Formula & Space group & System & Method & Remark & Result \\
\hline
non-crystalline Ga-Zn oxide of metal composition Ga:Zn = 2:1 & - & Zn atom (bonded to 4 O; 3.27 Å from the defect) at an O vacancy (charge +2; the missing O was bonded to 2 Ga and 1 Zn; nearest metals Zn at 1.9 Å, Ga at 1.9 Å, Ga at 3.0 Å, Zn at 3.3 Å and Ga at 3.5 Å) & r2SCAN meta-GGA & such values missed their lab check; a learned potential made the glass & quadrupole coupling C_Q of ⁶⁷Zn 25.7 MHz; field-gradient asymmetry η 0.10 \\
Ru & P63/mmc & cleavage through a sheet of Co on Ru sites in the (0001) plane, 3.95 Co per nm² or 1 per 4 primitive cells of the plane, neutral cell, cut between atomic planes 2.13 Å apart & RPBE on rescaled r²SCAN geometries & not checked against measurements; may be of another magnetic state & change in the rigid work of separation per Co atom (from the pure crystal's) -0.32 eV; peak traction (in rigid separation, estimated at r2SCAN's peak opening) 33.6 GPa; relative change in the peak traction (from the pure crystal's, estimated at r2SCAN's peak opening) -3.7 % \\
non-crystalline Ga-Zn oxide of metal composition Ga:Zn = 1:1 & - & Ga atom (bonded to 4 O; 2.60 Å from the defect) at interstitial H (charge -1; as a hydroxyl; nearest metals Zn at 2.4 Å, Ga at 2.5 Å, Ga at 2.6 Å, Zn at 2.6 Å and Ga at 2.9 Å) & r2SCAN meta-GGA & not checked against measurements; a learned potential made the glass; metals trap two of the electrons; without the cell's charged background, about 0.2 eV higher per unit of positive charge; with the core hole its sign may differ & initial-state Ga 1s binding-energy shift (relative to its element's mean in the defect-free film) 0.01 eV; initial-state Ga 1s binding-energy shift (relative to the same atom without the defect) 0.02 eV \\
fluorinated (10$\bar{1}$0)-oriented wurtzite ZnO, fluorine areal density 11.9×10¹⁴ cm⁻² & - & ligand transfer F* + SiH4 → H* + SiH3F, which hands H to a top Zn atom (originally bonded to 4 F and 1 O), 1.34 nm² slab cell & transition-state theory on rev-vdW-DF2//r²SCAN+rVV10 & r2SCAN+rVV10 missed its lab check on barriers; the surface is metastable, as it has a lower form & log10 of the rate of crossing the barrier in s⁻¹ (from the gas at 1 Torr, per free site, 150 °C) -3.5; log10 of the rate of crossing the barrier in s⁻¹ (from the gas at 1 Torr, per free site, 250 °C) -2.3; log10 of the rate of crossing the barrier in s⁻¹ (from the gas at 1 Torr, per free site, 350 °C) -1.5; log10 of the rate constant of crossing the barrier in s⁻¹ (from the adsorbed state, 150 °C) 3.9; log10 of the rate constant of crossing the barrier in s⁻¹ (from the adsorbed state, 250 °C) 5.4; log10 of the rate constant of crossing the barrier in s⁻¹ (from the adsorbed state, 350 °C) 6.4 \\
4H-SiC & - & Re at the C position (ReC), 4H, C(k) site, q = +3, off-center Re, no phonon-carrier scattering, n$_{def}$ = 1×10²⁰ cm⁻³, orientational average & r²SCAN + T-matrix and Boltzmann transport & this method missed its lab check on dopants that give free carriers; the defect's scattering is probably a little low & lattice thermal conductivity at 200 K 138 W/(m K); lattice thermal conductivity at 400 K 79.8 W/(m K); lattice thermal conductivity at 600 K 61.0 W/(m K) \\
6-atom rhodium nucleus on the clean monoclinic ZrO$_2$($\bar{1}$11) surface & - & no chemical reaction with the support & rev-vdW-DF2 & the same calculation in r2SCAN+rVV10 missed its lab check & energy of the heaped or upright form less the flat-lying form -1.40 eV \\
OH-terminated amorphous SiO$_2$ (4.1 OH nm⁻²) & - & band of the bend of OH bonded to Si (mixed with the motion of the slab's own bonds; the 3rd highest in wavenumber of 3 such; one mode per cell) at the reacting site before the step O-H* + O-MoOCl3* → (O)2MoOCl2* + HCl (earlier: MoOCl4 binds at O-H and loses Cl as HCl), 1.5 nm² per periodic cell & r²SCAN+rVV10 & one small patch, and a learned potential made the glass & share of the named motion in the band 63 % \\
a 2-atom Ni cluster on bare InP(110) & - & lowest form found, including any reaction with the surface & rev-vdW-DF2 & the same calculation in r2SCAN+rVV10 missed its lab check; an atom lies within the surface; includes the cost of raising sunken adatoms to the surface; it reacts with the surface, and a lower structure may well be missing & binding energy per atom against isolated adatoms (positive if bound) 0.69 eV \\
nitrided SiO$_2$/4H-SiC (polar faces) & - & Si atom (bonded to 3 O at 1.65 to 1.69 Å and 1 Si at 2.56 Å; 1.4 Å from the defect's centre; 5.6 Å into the amorphous SiO2 from the interface at the Si face (0001) of 4H-SiC) at an O vacancy (charge 0; 5.4 Å into the amorphous SiO2 from the interface at the C face (000-1) of 4H-SiC) in a stack & r²SCAN ΔSCF on HSE06 geometries & atoms' shifts narrowly missed their lab check; one small model of the interface; the frozen core made Si's shifts 12% too large in test molecules & core-level Si 2p binding-energy shift (relative to the same atom without the defect) -0.56 eV \\
wurtzite AlN co-doped with B (16.7% of cation sites) and Lu (16.7% of cation sites) & - & stress-free, single Al$_{32}$B$_8$Lu$_8$N$_{48}$ special quasirandom structure, collective polarization reversal through the hexagonal-BN-like intermediate & DFT-LDA & not checked against measurements & switching barrier 229.5 meV per formula unit; energy of the reversed state relative to the start, with the dopants left in place -14.6 meV per formula unit; spontaneous polarization (half the charge switched along c) 124.7 μC/cm² \\
MoSi$_2$ (molybdenum silicide) & I4/mmm & K at the Si position (KSi), Δμ$_i$ ≤ 0 and vacancy E$_f$ ≥ 0 as the only bounds on the rich limits, no limits from other compounds & RPBE on r²SCAN geometries & not checked against measurements; may not be converged with the cell's size & solution energy (Mo-rich, K from bulk K) 6.02 eV; solution energy (Si-rich, K from bulk K) 6.71 eV \\
Al$_2$O$_3$(1$\bar{1}$02) (α phase, clean surface) & - & ordered monolayer of the sulfonic acid C10H5F17O3S (R-SO3H → RSO3* + H*, R = 1H,1H,2H,2H-perfluorodecyl, H* on a surface anion) & rev-vdW-DF2 & not checked against measurements; a small difference, which magnifies errors & reaction energy per added molecule (on going from 2.05 to 2.74 per nm², negative if favourable) -3.9 eV; reaction energy per added molecule (on going from 2.74 to 3.08 per nm², negative if favourable) -3.5 eV \\
the second transition state in the aqueous cleavage of the Si-O bond of Si(OH)3-OGe(OH)3 (a cluster model of SiGe's oxide) by H2F3⁻ & - & 3 further explicit waters, etchant at 1 mol/L, associative path; at this point: H transfer & B3LYP-D4/C-PCM & - & Si-O distance (bond to the leaving group) 1.837 Å; magnitude of the imaginary frequency 594 cm-1 \\
chlorine-modified reconstructed m-HfO$_2$(001), with O replaced by 2 Cl (2.8 per 100 Å²) & - & recoil ejection of Cl from the surface, PKA: Cl with 3 Cl–Hf bonds to the surface, depth from topmost atom: 2.26 Å, E$_{PKA}$ = 7.568 eV, direction: outward normal, cell: 1.06 nm², temperature: 0 K, one trajectory & r²SCAN molecular dynamics & - & gain in potential energy (at 8.37 fs) 0.35 eV; gain in potential energy (at 17.2 fs) 1.23 eV; gain in potential energy (at 25.15 fs) 2.15 eV; gain in potential energy (at 35.73 fs) 3.09 eV; gain in potential energy (at 47.66 fs) 3.72 eV; gain in potential energy (at 58.66 fs) 4.15 eV \\
gaseous AlCl(NEtMe) & - & name: chloro(ethylmethylamido)aluminium & binary-encounter-Bethe (BEB) theory on G0W0 levels//ωB97X-D3(BJ) & not checked against measurements & total electron-impact ionization cross section at 70 eV 18.1 Å²; total electron-impact ionization cross section at 100 eV 17.3 Å²; total electron-impact ionization cross section at 200 eV 13.3 Å²; total electron-impact ionization cross section at 500 eV 7.64 Å²; total electron-impact ionization cross section at 1000 eV 4.59 Å² \\
splitting of adsorbed Si$_2$H$_6$ into adsorbed SiH$_3$SiH$_2$ and one hydrogen adatom on the silicon-terminated (210) face of HfSi (axis lengths b < c < a) & - & - & r²SCAN+rVV10//rev-vdW-DF2 & the same calculation in rev-vdW-DF2 missed its lab check; an adsorbate has partly split & activation barrier from the adsorbed reactant 0.50 eV \\
ZrB2 & P6/mmm & F trapped at a vacancy of B & PBEsol on rescaled r²SCAN geometries & not checked against measurements & log10 of the vacancies per host atom needed to trap half of the F (100 °C) -46.3; log10 of the vacancies per host atom needed to trap half of the F (400 °C) -25.9; log10 of the vacancies per host atom needed to trap half of the F (800 °C) -16.5 \\
BN & F-43m & Mg on B's site next to Si on B's site, in its lowest form at each charge & HSE06 hybrid DFT & not checked against measurements & relaxation volume (charge 0) 16.5 Å³; slope of the formation energy with tensile biaxial strain in the (001) plane (charge 0, minimum over orientations) -662 meV/%; slope of the formation energy with tensile biaxial strain in the (001) plane (charge 0, maximum over orientations) -626 meV/%; slope of the formation energy with tensile strain under uniaxial stress along [110] (charge 0, minimum over orientations) -353 meV/%; slope of the formation energy with tensile strain under uniaxial stress along [110] (charge 0, maximum over orientations) -301 meV/% \\
clean (10$\bar{1}$0) surface of GaN & - & Pt atom (in C8H13Pt; bonded to 4 C, and to N and Ga of the surface) of reacted Pt(MeCp)Me3 (split into C8H13Pt (on Ga and N) and CH3 (on Ga)), surface coverage 1.01 nm⁻² & HSE06 ΔSCF on r²SCAN+rVV10 geometries & not checked against measurements; other products may be lower; less sure for a transition metal in a compound & core-level Pt 4f7/2 binding-energy shift (relative to Pt bonded to 8 C in gaseous Pt(MeCp)Me3) -1.15 eV \\
non-crystalline In-Ga oxide of metal composition In:Ga = 1:2 & - & In atom (bonded to 6 O at 2.10 to 2.36 Å), undefected host, quenched structure no. 7 & r²SCAN with semicore states & such values missed their lab check, which had only other elements; a learned potential made the glass & quadrupole coupling C_Q of ¹¹⁵In 283 MHz \\
amorphous In-Zn oxide (In:Zn = 2:1) & - & 13 non-hydroxyl O atoms (those within 4 Å of the defect) at interstitial H (charge +1; as a hydroxyl; nearest metals In at 2.6 Å, In at 2.7 Å, In at 2.8 Å, In at 2.9 Å and In at 3.0 Å) & r2SCAN meta-GGA & not checked against measurements; a learned potential made the glass; without the cell's charged background, about 0.2 eV higher per unit of positive charge & mean initial-state O 1s binding-energy shift (relative to the same atoms without the defect) 0.07 eV \\
non-crystalline In-Zn oxide of metal composition In:Zn = 1:3 & - & O atom (bonded to 1 In and 3 Zn; 2.52 Å from the defect) at interstitial H (charge -1; as a hydroxyl; nearest metals Zn at 2.3 Å, Zn at 2.4 Å, Zn at 2.5 Å, Zn at 2.5 Å and Zn at 2.5 Å) & r2SCAN meta-GGA & such values missed their lab check; a learned potential made the glass; it may ionize in a larger cell; metals trap two of the electrons, and in HSE06 such forms are almost never as stable as charge +1 & quadrupole coupling C_Q of ¹⁷O 1.75 MHz; field-gradient asymmetry η 0.77 \\
β-Si3N4(0001) with 6.0 NH2 and 6.0 NH per nm² & - & C atom (in a molecule with no bond to the surface; bonded to H, 2 C and Ru; one of 5 alike) of intact adsorbed (2,4-dimethylpentadienyl)(ethylcyclopentadienyl)ruthenium, coverage 0.67 per nm² & PBEsol ΔSCF on r²SCAN+rVV10 geometries & its lab check passed, but had no case like this & core-level C 1s binding energy (from the vacuum level of the adsorbate-free surface, calibrated to one measured line) 289.40 eV \\
pristine Co(0001) & - & C atom (in C7H10Pt; bonded to H, 2 C and Pt) of reacted Pt(MeCp)Me3 (split into C7H10Pt (on Co) and 2 × CH3 (on Co)), surface coverage 1.19 nm⁻² & r²SCAN ΔSCF on r²SCAN+rVV10 geometries & not checked against measurements; other products may be lower & core-level C 1s binding-energy shift (relative to C bonded to H, 2 C and Pt in gaseous Pt(MeCp)Me3, C-C 1.43 Å, C-Pt 2.33 Å, after adding the adsorbate-free surface's work function) -0.80 eV; initial-state part of the C 1s shift (relative to C bonded to H, 2 C and Pt in gaseous Pt(MeCp)Me3, C-C 1.43 Å, C-Pt 2.33 Å, after adding the adsorbate-free surface's work function) 1.59 eV; final-state (screening) part of the C 1s shift (relative to C bonded to H, 2 C and Pt in gaseous Pt(MeCp)Me3, C-C 1.43 Å, C-Pt 2.33 Å, after adding the adsorbate-free surface's work function) -2.39 eV \\